Calculated properties

With r2SCAN+rVV10, we obtain for a Mo atom (bonded to 6 F, and to O of the surface) of intact adsorbed MoF6 on bare a-InGaZnO4 (coverage 0.86 per nm²) (remark: one small patch, and a learned potential made the glass; partly dissociated, with a bond stretched by over 18%; a bond of the surface opens) a shortest Mo-F bond distance of 1.82 Å, a longest Mo–F bond length of 2.29 Å, a molybdenum–oxygen bond distance to the surface of 1.77 Å and a height above the topmost non-hydrogen atom of the adsorbate-free surface of 1.1 Å.